Simulation summary

- ScPb2NbO6 (Amm2), -1% biaxial strain in the (001) plane: PBEsol (remark: doubtful) shortest distance from Pb to its first shell of neighbours 2.399 Å
- PbSSnTe (R3m, #160), at 1.5 GPa: rev-vdW-DF2 (remark: doubtful) shortest distance from Pb to its first shell of neighbours 2.969 Å, longest distance from Pb to its first shell of neighbours 3.193 Å
- Pb6SSe2Te3 (C2): PBE shortest distance from Pb to its first shell of neighbours 2.919 Å, longest distance from Pb to its first shell of neighbours 3.412 Å
- BrPbS₂Sb (C2/m, #12): PBEsol shortest distance from Pb to its first shell of neighbours 2.897 Å, longest distance from Pb to its first shell of neighbours 2.978 Å
- O₆Pb₂SnZr (R3m, #160): LDA (remark: doubtful) shortest distance from Pb to its first shell of neighbours 2.428 Å
- F₂N₂PbSi (Cmmm, #65): PBEsol (remark: doubtful) shortest distance from Pb to its first shell of neighbours 2.026 Å, longest distance from Pb to its first shell of neighbours 2.026 Å
- ordered PbSnSe₀.₅S₀.₅Te (Pm, #6): PBE shortest distance from Pb to its first shell of neighbours 2.900 Å, longest distance from Pb to its first shell of neighbours 3.427 Å
- PbSi₅ (C2/m, #12): PBEsol shortest distance from Pb to its first shell of neighbours 2.602 Å, longest distance from Pb to its first shell of neighbours 2.644 Å